bare Ge(100), with buckled dimers (p(2×2)), surface Ge atom (bonded to 3 Ge, and to I of the adsorbate; 0.7 Å below the adsorbate-free surface's top heavy atom; one of 4 alike) beside reacted SiI4 (split into I2Si (on Ge) and 2 × I (on Ge)), coverage 0.78 per nm²; r2SCAN on r2SCAN+rVV10 geometries (remark: other products may be lower); Ge Bader charge (ground state): 0.14 e; Bader charge on core-ionised Ge, counting the hole's positive charge: -0.15 e; range of initial-state Ge 3d5/2 core-level shifts among like atoms (max − min): 0.17 eV
bare m-HfO2(-111) surface, Ge atom (in Cl3Ge; bonded to 3 Cl, and to O of the surface) of reacted GeCl4 (split into Cl3Ge (on Hf and O) and Cl (on Hf)), 0.76 nm⁻² coverage; r2SCAN on r2SCAN+rVV10 geometries (remark: other products may be lower; less sure, as electrons probably drifted into a level that the hole pulls down); Bader charge on core-ionised Ge, counting the hole's positive charge: 2.13 e; Bader electrons gained by the adsorbate upon core-hole creation (overestimates the charge transfer): 0.31
alpha-quartz germanium(IV) oxide, F_{O}-F_{O} associate, in the q = 0 charge state; r²SCAN; net Bader charge of one germanium atom located 0.4 Å from the centre of the defect: 1.94 e; net Bader charge of one oxygen atom located 1.9 Å from the centre of the defect: -1.23 e; net Bader charge of one oxygen atom located 2.1 Å from the centre of the defect: -1.24 e; net Bader charge of one germanium atom located 2.1 Å from the centre of the defect: 1.94 e; net Bader charge of one oxygen atom located 3.3 Å from the centre of the defect: -1.25 e; net Bader charge of one oxygen atom located 3.4 Å from the centre of the defect: -1.25 e